First-principles data

Within rVV10, a sheet of Hf3S5Te (P31m) (2 layers) is found to have a cleavage energy of 0.35 J/m².
Within SOGGA, the (10-10) surface of Sc2PdGa3 (P63/mmc) (13.7 Å film) (remark: doubtful: it includes the strain energy of another functional's geometry) is found to have a surface formation energy of 1.45 J/m².